Compound, Space group, Case, Method, Remark, Result
Al2NiTi(001) surface, Cmcm, thickness t = 12.5 Å, HSE06, doubtful: it includes the strain energy of another functional's geometry, surface energy 2.37 J/m2
ordered Mg0.25Cd0.25Hg0.5Se, I-42m, "Bi atom occupying a Hg lattice site, doped with 10% bismuth", HSE06, -, calculated maximum bandgap in the neighbourhood of the Fermi energy 1.246 eV; calculated highest occupied to lowest unoccupied eigenvalue gap 0.000 eV
FeCsF4, Pbcm, "Ba atom occupying a Cs lattice site, site fraction 1/4", PBEsol+U, not the ground state, total magnetization of the cell 19 μB; largest local magnetic moment (spin contribution) 4.449 μB
W3Ta2(110) surface, P4/mmm, thickness t = 9.0 Å, r2SCAN, -, mean nearest-neighbour distance 2.717 Å; slab thickness between the outermost nuclei 6.769 Å; shortest interatomic distance 2.651 Å
In2Y6NO, Fm-3m, "neutral In-site vacancy, 40-atom supercell, referenced to the pure elements", HSE06, doubtful: it includes the strain energy of another functional's geometry, formation energy 4.14 eV
trigonal GeSb4Te7, -, "Pd atom occupying a Ge lattice site, site fraction 1/4", r2SCAN+rVV10, -, substitution energy -0.06 eV
MgSbSe2Br, C2/m, "(110) surface, 11.3 Å film", SevenNet-0 (machine-learned potential), -, surface energy 0.14 J/m2
BiCu2O4, I41/a, -, PBEsol, -, DOS near E_F (about ±0.4 eV) 0.460 states/eV per atom; spin polarization near E_F 7.36 %; largest local magnetic moment (spin contribution) 0.088 μB
MnCaSb2(100) surface, P4/nmm, thickness t = 6.4 Å, mBEEF, not the ground state, calculated energy band gap 0.00 eV
TiMo8, C2/m, "(100) surface, 18.0 Å film", r2SCAN, -, surface energy 3.25 J/m2
Mg2Y4MnCrB2, I4/mmm, -, PBEsol+DMFT, -, largest long-lived d-shell local moment in the paramagnetic state 3.037 μB; largest instantaneous d-shell magnetic moment 3.379 μB
α-SnS, Pnma, "Mo atom occupying a Sn lattice site, site fraction 1/16", r2SCAN, -, substitution energy 1.91 eV
RbICl(100) surface, P-1, thickness t = 18.3 Å, SevenNet-0 (machine-learned potential), -, surface energy 0.13 J/m2
Ga4InPt3Ca2, P-4m2, "neutral Pt-site vacancy (8-fold site), 30-atom simulation cell", PBEsol, -, DOS near E_F (about ±0.4 eV) 0.460 states/eV per atom
Ga4Zn5Ca2Sr, C2, -, r2SCAN, -, E_form -0.36 eV/atom
Pd3Ca2Sb2, C2/m, "neutral Pd-site vacancy (6-fold site), 28-atom supercell, referenced to the pure elements", r2SCAN, -, formation energy 1.19 eV